Simulation summary

Task: estimate the PET-MAD-S 1.6 (machine-learned potential) result for Cs2AgBiI2Br4 (I4/mmm) (remark: doubtful: the cell and its end members may not have kept one structure).
Answer: ΔH_mix relative to Cs₂AgBiBr₆ (Fm3̄m) and Cs₂AgBiI₆ (Fm3̄m) 5.652 meV per atom